{"formula": "CaYS2", "sg": "R-3m", "xc": "OFR2", "cell volume per atom [Å3/atom]": 21}
{"formula": "BeCdSi2As4", "sg": "I-4", "case": "uniaxial strain ε = -0.75% along [001]", "xc": "r2SCAN", "wavenumber of the lowest-lying optical phonon at the Brillouin zone centre (negative if imaginary) [cm⁻¹]": 78.24}
{"formula": "MgNbIrZn", "sg": "F-43m", "xc": "optPBE-vdW", "ΔHf [eV atom⁻¹]": -0.4}
{"formula": "ScInN2", "sg": "Pmmm", "xc": "LAK", "remark": "doubtful", "effective mass of electrons [mₑ]": 0.93}